First-principles data

compound	symmetry	case	functional	remark	result
clean (111) surface of iridium	-	C atom (bonded to 3 H and Al) of intact adsorbed AlMe2Cl, 0.98 nm⁻² coverage	r2SCAN on r2SCAN+rVV10 geometries	partly dissociated, with a bond stretched by over 18%	ground-state partial charge on C from Bader analysis -0.73 e; QTAIM charge of C in the presence of the core hole, including the hole's charge -1.37 e; screening electrons gained by the adsorbate with the core hole (Bader count, which overstates charge transfer) 0.45
monoclinic HfO2	P21/c, No. 14	lanthanum replacing hafnium, charge -1, atom: Hf with 7 O at 2.04 to 2.26 Å, 3.4 Å from the defect	PBEsol ΔSCF on r2SCAN geometries	such values missed their lab check, which had only other elements; the frozen core may make Hf's shifts 10 to 20% too large	ΔE_B(Hf 4f) relative to the perfect crystal -0.34 eV